First-principles data

The (001) facet of Sc₅GeSe₅ in C2/m, No. 12 (half a layer of Se termination above ScSe) was studied in r²SCAN, where its tensile surface stress averaged over directions equals 0.4 N/m. V_N in Mg₃WN₄ in Pmn2₁, No. 31 (2a site at (0, 0.14, 0.6)) was studied in HSE (remark: further charges may be stable), where its transition level above valence band (-1/-2) equals 4.65 eV and its transition level below conduction band (-1/-2) equals 0.18 eV. Si on Al's site in Ga3AlP4 in I-42m was studied in HSE, where its transition level above valence band (+1/0) equals 2.24 eV and its transition level below conduction band (+1/0) equals 0.04 eV. The (101) facet of HgBeTe₂ in I4̄2d, No. 122 (half a layer of Te termination above Hg, from the bulk band edges) was studied in HSE, where its ionization energy equals 5.71 eV. Within r²SCAN, the (10-1) surface of Na4P4O8N4H4·2H2O in C2/c (ending in H over H, NaO and O, from the bulk band edges) is found to have an electron affinity of 0.94 eV. Dilute Ta_Y in CaC2-type yttrium dicarbide was studied in r²SCAN, where its heat of solution at saturation equals 3.29 eV, its change of volume equals -10.5 Å³ per solute atom and its solute moment equals 0.2 μB. Within r2SCAN with HSE06 band edges, P on Si's site in K2ZrSi3O9 in P63/m (remark: further charges may be stable) is found to have a zero phonon line (hole capture at charge 0) of 5.23 eV, a relaxation energy (hole capture at charge 0) of 1.25 eV, a mean phonon energy (hole capture at charge 0) of 86 meV, a lower bound on the Huang Rhys factor (hole capture at charge 0) of 14.5, a classical barrier to nonradiative capture (hole capture at charge 0) of 3.14 eV and an emission peak if radiative (hole capture at charge 0) of 3.97 eV. Within r2SCAN+U+rVV10, Mo₃SeCl₇ in P3m1, No. 156 is found to have a nearest neighbours (Mo–Cl) of 2.48 Å and a nearest neighbours (Mo–Se) of 2.57 Å. Within r²SCAN, the (101) facet of Cu₂BeSiSe₄ in I4̄2m, No. 121 (half a layer of Be termination above Se, from the bulk band edges) is found to have an ionization energy of 5.24 eV. Within r²SCAN, a nearest-neighbor As_Ga–In_Ga pair in zincblende gallium arsenide is found to have a binding energy (positive if they attract) (As_Ga(+2) + In_Ga(0) → As_Ga–In_Ga(+2)) of 0.01 eV, a binding energy (positive if they attract) (As_Ga(+1) + In_Ga(0) → As_Ga–In_Ga(+1)) of 0.00 eV and a binding energy (positive if they attract) (As_Ga(0) + In_Ga(0) → As_Ga–In_Ga(0)) of -0.01 eV. Mg_Ga in Ga₂₇As₂₆N in P1, No. 1 (1a site at (0.7, 0.38, 0.38)) was studied in DD-RSH-CAM, where its transition level above valence band (0/-1) equals 0.02 eV and its transition level below conduction band (0/-1) equals 1.15 eV. Within r²SCAN, the (012) surface of V6O13 in Fmmm (ending in VO over O and VO) is found to have a surface energy of 1.26 J/m². Ge_Y in bixbyite yttria was studied in r²SCAN, where its transition level above valence band (+1/-1) equals 2.92 eV. F_O in GaO (gallium monoxide) in P4₁2₁2, No. 92 (in the growth limit that most favours this defect) was studied in r2SCAN with HSE06 band edges (remark: further charges may be stable), where its formation energy with Fermi level at valence band top (charge +1) equals -1.73 eV, its formation energy with Fermi level at valence band top (charge 0) equals 1.70 eV and its formation energy with Fermi level at valence band top (charge -1) equals 4.29 eV. Within HSE, the (010) facet of Ba₂WO₃F₄ in Cc, No. 9 (BaO termination above F, from the bulk band edges) is found to have an ionization energy of 8.61 eV. Hᵢ in Sr₂ZnP₂ in Ibam, No. 72 (in the growth limit that most favours this defect) was studied in r2SCAN+rVV10 with HSE06 band edges, where its formation energy with Fermi level at valence band top (charge +1) equals 0.45 eV and its formation energy with Fermi level at valence band top (charge -1) equals 2.17 eV.